| Crystal | Space group | Method | Isotropic aggregate V_P [km/s] | Aggregate shear-wave velocity V_S [km/s] | Debye temperature derived from elastic moduli [K] | measured |
|---|---|---|---|---|---|---|
| Sr6ZrO8 | Fm-3m | PET-OMat-S+D3(BJ) (machine-learned potential) | 5.838 | 3.431 | 436.9 | - |
| V2Al3 | C2/m | GGA-PBEsol | 7.758 | 4.603 | 626.2 | - |
| MoCoRh5Ga | Pmmm | GGA-PBEsol | 6.277 | 3.455 | 484.3 | - |
| BaSrIr2Ge6 | Amm2 | GGA-PBEsol | 4.301 | 2.366 | 287.7 | - |
| ordered CsMg0.5Cd0.5Br3 | Fm-3m | PET-MAD-S 1.6 (machine-learned potential) | 3.262 | 1.857 | 192.6 | - |
| Ga6AsP3Sb2 | P1 | GGA-PBEsol | 5.021 | 2.921 | 339.0 | - |
| rock-salt GaTe | - | PET-OMAD-S (machine-learned potential) | 3.548 | 1.786 | 205.8 | GaTe (monoclinic, C2/m): Debye temperature = 158 K |
| CoIr7 | Fm-3m | PET-OMat-S (machine-learned potential) | 5.153 | 3.042 | 414.9 | - |
| La3Tl3S3Te2Se | Cm | GGA-PBEsol | 3.009 | 1.639 | 173.0 | - |
| Sc6In2GaS3 | C2/m | GGA-PBEsol | 5.602 | 3.169 | 388.6 | - |
| Y3ScAl4Ge4 | Cm | GGA-PBEsol | 5.689 | 3.335 | 410.5 | - |
| Mg2CuPt3Zn6 | Imm2 | GGA-PBEsol | 4.349 | 2.198 | 293.6 | - |
| ordered RbKSe0.75S0.25 | Pm | GGA-PBEsol | 3.128 | 1.716 | 175.6 | - |
| CaZnSn | C2/m | GGA-PBEsol | 4.045 | 2.264 | 262.9 | - |
| Pb4O2F2IBr | Cmm2 | GGA-PBEsol | 2.681 | 1.442 | 170.1 | - |
| MoPd3Se8 | R-3 | r2SCAN meta-GGA | 4.472 | 2.212 | 273.0 | - |